PET-OMat-S (machine-learned potential) predicts that SrBaAsCl (R3m) has a lowest q = 0 optical phonon frequency ν_opt (minus sign if imaginary) of 69.68 cm⁻¹. DFT-LDA gives YRu2Ga2C (P4/mmm) (on the lattice of YFe2Ga2C) a density of electronic states g(E) within roughly 0.2 eV on either side of the Fermi level of 0.481 states/eV per atom. SCAN predicts that BiRhZr (F-43m, no. 216) has a directional harmonic mean hole mass ⟨1/mh*⟩⁻¹ of 0.336 m_0. r2SCAN meta-GGA gives Ag4AuIn (P2/m, no. 10) (remark: doubtful: the k-mesh, or the interpolation on it, may be too coarse) a lattice constant a of 4.071 angstrom, a length of lattice vector b of 4.147 angstrom and a c-axis length of 6.711 angstrom.